formula; space group; method; result
Ti3C2Bi; P63/mmc; r2SCAN; "perceptual lightness L* 72; a* (CIELAB colour) 6; b* coordinate in CIELAB colour space -4; C*_ab 7"
CaPtIn3; I4mm; r2SCAN; "C_abs/V of a small sphere in water (400–700 nm) 18 μm²/μm³; C_abs/V of a small sphere in water (700–1350 nm) 6.7 μm²/μm³"
monoclinic Bi6ZrO8(PO4)2; C2; r2SCAN; "Pugh's ratio B/G 2.42; longitudinal wave velocity 3.53 km/s; shear wave velocity 1.82 km/s; v_m 2.04 km/s; Debye temperature θ_D 251 K; glass limit of κ_lat 0.68 W/(m·K)"
orthorhombic RhVO4; Pnc2; r2SCAN; "mean net atomic charge of Rh from Bader analysis 1.54 e; mean net atomic charge of V from Bader analysis 2.30 e; mean net atomic charge of O from Bader analysis -0.96 e"
In5Sn; C2/m; r2SCAN; "optical dielectric constant (real part, 633 nm) -35; ε″(633 nm) 30"
monoclinic Sr2GaTaO6; C2/m; r2SCAN; E_f -3.05 eV/atom
tetragonal La2HfPt4Ge3; P-4m2; r2SCAN; "electron occupation of the 5d subshell per platinum atom 8.9; mean energy of the filled platinum 5d states measured from the Fermi level -3.94 eV; electron occupation of the 4s subshell per germanium atom 1.4; mean energy of the filled germanium 4s states measured from the Fermi level -9.31 eV; electron occupation of the 4p subshell per germanium atom 2.9; mean energy of the filled germanium 4p states measured from the Fermi level -3.69 eV"
cubic LiMnIrH6; F-43m; r2SCAN; mean atomic volume 8.0 Å³/atom